Simulation summary

[HSE06+BSE] Be3 Hg1 S4 in P-43m: refractive index at 589 nm with excitons = 2.650
[mBJ] Cd2 Pb2 S2 Se1 Te1 in Amm2, constrained to the Cd2Hg2S2SeTe lattice: hole mass (harmonic mean over directions) = 0.485 m_e